Crystal, Space group, System, Functional, Remark, Result
"Si(111), with one H on each top Si atom", -, "C atom (in C5H3F6O2; bonded to H and 2 C) of reacted hexafluoroacetylacetone (enol) (turned into C5H3F6O2 (with H from the slab, on Si)), coverage 0.87 per nm²", HSE06 ΔSCF on r2SCAN+rVV10 geometries, "its lab check passed, but had no case like this; other products may be lower", "C 1s binding energy (referenced to the vacuum level of the adsorbate-free surface, calibrated to one measured line) 289.49 eV"
amorphous Si3N4 with 4.3 NH2 and 4.3 NH per nm², -, "1-hexyne adsorbed, 1.16 nm² cell", ωB97M-V//r2SCAN+rVV10, not checked against measurements; one patch of a glass that a learned potential made; the slab has a lower form, molecular ΔE_ads (negative for binding) -0.83 eV
the coincidence interface of IrAl(110) with O-terminated α-quartz SiO2(0001), -, "matched at 10:6 surface cells, rotated by 0°, SiO2 strained by 1.4% and -0.6%", DFT (PBEsol), not checked against measurements; an idealized interface; a lower structure may exist; the partner has distorted; the bare oxygen-rich face may have a lower form, "work of cleaving inside the IrAl, leaving its interfacial layer attached 4.01 J m⁻²"
unsupported 6-cation-layer HfO₂ (1̄11) slab cleaved from the monoclinic P21/c phase, -, "bare, doped with 2 N for O and 1 O vacancy per 44 Å² cell, dopants in the second cation layer", PBEsol on r2SCAN+rVV10 geometries, not checked against measurements, solution energy with NH₃ consumed and H₂O released 2.860 eV per N; change in vacuum-level offset upon doping (face nearer the dopants minus far face) 0.29 eV
wurtzite zinc oxide, "P6₃mc, #186", "Hᵢ–N_O complex, charge +1, spin 1/2, about Cs symmetry, nucleus: O with 4 Zn at 1.91 to 2.00 Å, 3.23 Å from the atom with the most spin, mean of 2 alike", HSE06 hybrid DFT, -, isotropic ¹⁷O hyperfine constant A_iso -2.65 MHz; ¹⁷O dipolar hyperfine coupling T (A∥ = a_iso + 2T) -4.19 MHz; nuclear quadrupole coupling constant of ¹⁷O -0.91 MHz; EFG asymmetry (Vxx − Vyy)/Vzz 0.48; integrated spin magnetization in the atom's Voronoi volume 0.022 electrons; p contribution to the site's PAW-sphere spin magnetisation 0.020 electrons
an isolated pair of neutral Nb and Ba atoms, -, "lowest electronic state found, positive if the Ba end is positive", scalar-relativistic r2SCAN, -, μ at 0.8 Å separation 2.51 D; μ at 0.9 Å separation 3.58 D; μ at 1 Å separation 3.80 D; μ at 1.1 Å separation 2.87 D; μ at 1.2 Å separation 1.18 D; μ at 1.3 Å separation 0.40 D
gaseous Sb(NH2)2, -, name: diamidoantimony, ωB97M-V//ωB97X-D3(BJ), not checked against measurements, vertical ionization energy 6.94 eV; adiabatic ionization energy 6.43 eV; vertical first electron affinity 0.33 eV; adiabatic electron affinity 0.92 eV; VDE of the anion 1.13 eV
38.2° [111] asymmetric tilt grain boundary (0 1 1̄)/(5̄ 8 3̄) in fcc Cu, -, -, LAK + Landauer transport, the same calculation in r2SCAN missed its lab check, RA product 0.193 fΩ m²; mean probability of electron backscattering into the (0 1 1̄) grain for incidence from that grain 19.4 %; mean probability of electron backscattering into the (5̄ 8 3̄) grain for incidence from that grain 16.9 %; Landauer conductance per unit cross-sectional area 0.9416 ×10¹⁵ S/m²